{"compound": "Rh3B2", "space_group": "Pmn21", "system": "no spin", "method": "r²SCAN", "formation energy per atom [eV per atom]": -0.24}
{"compound": "Zr2TaNb2Mn6Fe2Al2", "space_group": "I-4", "system": "double counting: fixed, bands: r2scan, kelvin: 600", "method": "r²SCAN+DMFT at 600 K with a fixed double counting, paramagnetic", "band gap of the paramagnetic state from DMFT [eV]": 0.0, "maximum DMFT instantaneous local moment √⟨m_z²⟩ [μ_B]": 2.25}
{"compound": "tetragonal Ni2Rh2Zn", "space_group": "I4/mmm", "method": "r²SCAN", "B0 [GPa]": 204}
{"compound": "orthorhombic Zr3V5Bi", "space_group": "Ama2", "method": "r²SCAN", "volume [Å^3/atom]": 18.4}